[PBEsol] BaMgHfZrO6 [Pmmm] (remark: doubtful): hole effective mass (harmonic mean over directions) = 1.365 m_0
[LDA] Al3P2As [I-4m2]: hole effective mass (harmonic mean over directions) = 0.306 m_0, Hill shear modulus = 44.87 GPa, E_Hill = 114.4 GPa, C11 = 153.9 GPa, C12 = 36.02 GPa
[revPBE] GaB2As3 [Imm2]: hole effective mass (harmonic mean over directions) = 0.201 m_0
[PBEsol] MgScTe2I [I-4m2]: hole effective mass (harmonic mean over directions) = 0.923 m_0
[PBE] YScAlInN4 [Cm], uniaxially strained by +2.4% along [001], zero transverse strain (remark: doubtful): hole effective mass (harmonic mean over directions) = 0.467 m_0
[PBEsol] ordered W0.5Mo0.5Se2, 2D form, uniaxial strain of +0.75% parallel to the shortest primitive vector: hole effective mass (harmonic mean over directions) = 0.538 m_0, strain energy = 0.586 meV atom⁻¹, uniaxial stress (tension positive) = 0.837 N/m
[optB88-vdW] HfSeS [P-3m1]: hole effective mass (harmonic mean over directions) = 0.273 m_0
[PBEsol] ordered Mg0.5Zn0.25Hg0.25S0.25Te0.75 [Pmm2], under biaxial strain of +1% in the (001) plane: hole effective mass (harmonic mean over directions) = 0.531 m_0, strain energy = 0.745 meV atom⁻¹, average in-plane normal stress (+ tensile, − compressive) = 0.421 GPa
[rVV10] WO2 [P63/mmc]: hole effective mass (harmonic mean over directions) = 0.444 m_0, Hill shear modulus = 60.98 GPa, E_Hill = 154.8 GPa, C11 = 503.4 GPa, C12 = 168.5 GPa
[PBEsol+D3(BJ)] ordered GaTe0.25Se0.25S0.5, 2D form, both in-plane lattice constants changed by +1%: hole effective mass (harmonic mean over directions) = 0.197 m_0, strain energy = 1.439 meV atom⁻¹, mean normal membrane stress (tension positive) = 0.922 N/m
[r2SCAN] Al2B3N3P2 [Cm]: hole effective mass (harmonic mean over directions) = 0.431 m_0
[PBE] ordered W0.75Mo0.25Se2 [Pmm2], under biaxial strain of +4.5% in the (010) plane: hole effective mass (harmonic mean over directions) = 0.684 m_0